Simulation summary

Crystal	Space group	Theory	Result
CuF6GaNa	P-31c	r2SCAN	electron mass m* in the basal (ab) plane 23 m0
Sr2PdUO6	C2/m	r2SCAN	effective mass of electrons along the crystallographic b axis 1.6 m0; electron m* (∥ c) 1.7 m0